Computed values

Ag$_3$PtAlGa (space group Pm, #6)
functional: MS-B86bl
remark: doubtful: it includes the strain energy of another functional's geometry
ΔE$_f$: -0.28 eV/atom

Be2Zn3SSe4 (space group Cm), (010) surface, 3.8 Å film
functional: PBEsol
electron affinity (EA): 3.05 eV

HfTi$_2$CrC$_4$ (space group C2/m, #12)
functional: LDA
density of electronic states g(E) within roughly 0.2 eV on either side of the Fermi level: 0.453 states/eV per atom
spin polarisation near the Fermi level: 40.43 %
highest spin magnetic moment among all atomic sites: 1.189 μ_B

Cs2RbInI4 (space group P2/m), Te substituting for I (next to 3 Cs, 1 In and 2 Rb), 1 in 16
functional: r²SCAN
substitution energy: 1.91 eV